Within r²SCAN, the (112) surface of Li3Ir3In2 (P-4m2) is found to have a r2SCAN energy change on adsorption of CH4 without dissociation of -0.12 eV.
BeWH4CO4 (#186) was studied in HSE06, where its calculated bandgap energy equals 6.33 eV.
Within r²SCAN+rVV10, SrCuSi (#194) is found to have a calculated bandgap energy of 0.00 eV.
Within r²SCAN+rVV10, CsTi6SnBi3 (#12) (spin polarization neglected) is found to have a density of 7.33 g/cm3, an energy of cohesion of 4.13 eV per atom and a D(E_F) of 0.808 per eV per atom.